Task: estimate the DFT (PBEsol) result for wurtzite Al$_{0.67}$Sc$_{0.33}$N with 8.33% Si on the cation sublattice and 8.33% C on the anion sublattice (σ = 0, Al$_{28}$Sc$_{16}$Si$_{4}$C$_{4}$N$_{44}$ SQS (one configuration), homogeneous P reversal, wurtzite → h-BN-like → inverted wurtzite) (remark: not checked against measurements).
Answer: ΔE$_{sw}$ (switching barrier) 109.8 meV per formula unit, energy difference between the reversed and initial states at fixed dopant positions 43.7 meV per formula unit and spontaneous polarization P$_{s}$ (half the switched charge along c) 107.6 μC/cm2

Q: What does r²SCAN+rVV10//rev-vdW-DF2 give for the dissociation of Ti(CH$_{3}$)Cl$_{3}$* into Ti(CH$_{2}$)Cl$_{3}$* and H* on the Si-terminated C54 TiSi$_{2}$(111) surface precovered with 17.6 Ti atoms/nm² (1.36 nm² surface supercell) (remark: the same calculation in rev-vdW-DF2 missed its lab check on clean surfaces' barriers; the program warned about an electronic state)?
A: The transition-state energy relative to the gas-phase reactant is -5.30 eV.